With DFT (PBEsol), we obtain for a (100) slab of Al3 Cu1 Nd1 in No. 107 (t_film = 4.2 Å) a surface energy per unit area of 1.43 J/m².
With DFT (PBEsol), we obtain for a (101) slab of Al4 Mg1 Pd5 in No. 123 (t_film = 8.9 Å) a surface energy per unit area of 1.92 J/m².
Calculations on a (010) slab of Ca1 Cu2 Ga4 Y1 in No. 38 (t_film = 10.6 Å) with SevenNet-0 (machine-learned potential) yield a surface energy per unit area of 0.96 J/m².
With r2SCAN+SOC, we obtain for a (100) slab of Hf4 Rh3 Zn1 in No. 139 (t_film = 9.2 Å) (remark: doubtful: it includes the strain energy of another functional's geometry) a surface energy per unit area of 1.63 J/m².